Computed values

## W3Se5S, sheet
DFT (LDA) results
remark: doubtful
electron affinity: 3.69 eV

## Li4SeSO8 (No. 2)
SevenNet-0 (machine-learned potential) results
bulk modulus B0: 35 GPa

## ZrO2, (001) film, about 8 Å thick
DFT-PBEsol results
lattice constant a: 3.656 Å
b: 3.656 Å
mean nearest-neighbor separation: 1.987 Å
thickness between the outermost atoms: 7.164 Å

## ScInN2 (I41/amd), (001) surface, 9.1 Å film
PET-OMAD-S (machine-learned potential) results
surface formation energy: 1.11 J/m²